DFT results

1. In5AlN3As3 (space group Cm), neutral In vacancy (site 2 of 5), 36-atom cell: r2SCAN+D4 density of states within about 0.4 eV of the Fermi level 0.208 states/eV per atom
2. orthorhombic InAl₂NP₂ (space group Imm2, no. 44): r2SCAN bulk modulus 103 GPa
3. rhombohedral Au₂Cu₃InSn₆ (space group R-3, no. 148), In_Au (q = 0), 24-atom cell: optPBE-vdW density of states within about 0.4 eV of the Fermi level 0.395 states/eV per atom
4. hexagonal SrPtGa (space group P-6m2, no. 187), Hg_Ga, 1 in 8: HSE06 (remark: doubtful: it includes the strain energy of another functional's geometry) substitution energy 0.4 eV
5. orthorhombic YLuInSc₃Pd₆ (space group Imm2, no. 44): PBEsol longitudinal speed of sound in a polycrystal 4.388 km/s, transverse speed of sound in a polycrystal 2.068 km/s, elastic Debye temperature 263.2 K
6. rhombohedral Ba₆Ga₅O (space group R-3c, no. 167), V_Ga (q = 0) (4-fold site), 24-atom cell, from the pure elements: r2SCAN+SOC (remark: doubtful: it includes the strain energy of another functional's geometry) formation energy 1.9 eV
7. (010) orthorhombic SrLaAuSTe₂ surface (space group Cmcm, no. 63), 21.6 Å film: LDA electron affinity 3.3 eV
8. monoclinic Mg₃Se₂S (space group Pm, no. 6): AM05 hole mass (harmonic mean over directions) 0.642 m_e
9. (10-10) hexagonal Ti₃In₃Al₂ surface (space group P-62m, no. 189), 6.4 Å film: HSE12s density of states within about 0.2 eV of the Fermi level 0.626 states/eV per atom
10. (11-20) trigonal Y₃C₂ surface (space group P-3m1, no. 164), 5.4 Å film: PET-MAD-S 1.6 (machine-learned potential) surface energy 1.7 J/m2
11. orthorhombic Cu₃AsS₄ (space group Pmn2₁, no. 31), Mn_As, 1 in 4: PBEsol density of states within about 0.4 eV of the Fermi level 0.236 states/eV per atom, spin polarisation near the Fermi level 26.38 %, net spin moment of the cell 2.005 μB, largest spin moment on one atom 2.023 μB
12. Y5AuSe4 (space group I4/m), (100) surface, 4.5 Å film: r2SCAN surface energy 1.0 J/m2
13. (101) tetragonal Hf₃Zn₂ surface (space group P4/mmm, no. 123), 12.7 Å film: r2SCAN surface energy 2.0 J/m2
14. (100) tetragonal AgCuAl₂Te₄ surface (space group I-42m, no. 121), 6.1 Å film: PBEsol+D3(BJ) (remark: doubtful: it includes the strain energy of another functional's geometry) surface energy 1.1 J/m2
15. hexagonal Ta₄AlB₁₀ (space group P6/mmm, no. 191): r2SCAN density of states within about 0.4 eV of the Fermi level 0.243 states/eV per atom
16. rhombohedral MoBiF₆ (space group R-3, no. 148), Mo_Bi (q = 0), 32-atom cell: r2SCAN net spin moment of the cell 15 μB, largest spin moment on one atom 2.058 μB